First-principles data

the transition state of the gas-phase ligand exchange WOF4 + Ga(CH3)3 → WO(CH3)F3 + Ga(CH3)2F, singlet path; ωB97X-D3(BJ); r_Ga–F (forming bond) 1.82 Å; Ga–F Mayer bond order (forming bond) 0.75